Calculated properties

- 1T-nickel ditelluride [P-3m1, No. 164]: HSE06+D3 (remark: D3 may have made this false) magnetization M 0.14 μB/atom
- L21 Ni2ZrAl: revPBE magnetization M 0.00 μB/atom
- epsilon-iron monosilicide: revTPSS magnetization M 0.00 μB/atom [lab value: FeSi (phase not stated): saturation moment per atom 0.1 μB (5 K, disordered alloy, per Fe atom, magnetisation measurements)]
- orthoferrite ytterbium ferrite [Pnma, No. 62]: GGA-PBEsol magnetization M 0.69 μB/atom [lab value: saturation moment per atom 0.009 μB (orthoferrite, in a saturating field, weak ferromagnetic moment of canted antiferromagnet)]
- hcp Sc [P63/mmc]: BEEF-vdW magnetization M 0.48 μB/atom
- Cr2O3 (chromium(III) oxide) [R-3c, No. 167]: PBE0 (remark: in its own antiferromagnetic order) magnetization M 0.00 μB/atom
- o-terbium manganite: rVV10 (remark: in its own antiferromagnetic order; 4f moments left out) magnetization M 0.00 μB/atom
- rock-salt NbC [Fm-3m]: SCAN magnetization M 0.00 μB/atom